DFT results

Q: What does rev-vdW-DF2//r2SCAN+rVV10 give for the reaction O-[C10H23Si]* + HfCl4 → O-HfCl3* + [C10H23Si]Cl at a full inhibitor layer of (dimethylamino)dimethyl(octyl)silane (bound by SiMe2(nOct)(NMe2) + H* → SiC10H23* + C2H7N; 2.8 per nm²), less one molecule per cell, on amorphous SiO2 with 4.1 OH/nm² (A = 1.45 nm² per cell) (remark: not checked against measurements; one patch of a glass that a learned potential made; the reference layer relaxed to a lower form; the slab has a lower form)?
A: The final-state energy with products adsorbed, relative to reactants at infinite separation is 0.14 eV.

Q: What does optB88-vdW//r2SCAN+rVV10 give for the reaction O-[C6H11]* + MoO2Cl2 → O-MoOCl2(O[C6H11])* at a full inhibitor layer of 3-hexyne (bound by hexyne + H* → C6H11*; 2.5 per nm²), less one molecule per cell, on amorphous HfO2 with 6.7 OH/nm² (A = 1.19 nm² per cell) (remark: not checked against measurements; one patch of a glass that a learned potential made)?
A: The final-state energy with products adsorbed, relative to reactants at infinite separation is -0.76 eV.

Q: What does r2SCAN+rVV10 give for the reaction Mo(cht)(CO)3 → MoC10H8O3* (in which its C bonds to the surface's N; Mo(cht)(CO)3 = tricarbonyl(cycloheptatriene)molybdenum) on clean c-TaN(100), distorted (A = 1.54 nm² per cell) (remark: not checked against measurements; a structure isn't fully relaxed; the ideal slab's distortion is peculiar to this cell)?
A: The reaction energy with the products still adsorbed and the surface annealed, referenced to the separated reactants is -3.64 eV.

Task: estimate the ωB97M-V//r2SCAN+rVV10 result for the reaction O-H* + Mo(cht)(CO)3 → O-Mo(CO)3(cht·H)* (Mo(cht)(CO)3 = tricarbonyl(cycloheptatriene)molybdenum) on hydroxylated monoclinic ZrO2(-111), with 4.5 bridging OH per nm² (1.33 nm² cell) (remark: not checked against measurements).
Answer: final-state energy with products adsorbed, relative to reactants at infinite separation -0.61 eV